CHGNet 0.3.0 (machine-learned potential) run on C40 VSi₂ [#180], [112̄0] axis strained by +2.4%, remaining dimensions unchanged (remark: without LO-TO splitting) finished: highest-frequency Γ mode without LO–TO splitting = 326 cm-1
DFT-PBEsol run on CuNb₂S₅O [#1], +4.5% [010] uniaxial strain (remark: without LO-TO splitting) finished: highest-frequency Γ mode without LO–TO splitting = 662 cm-1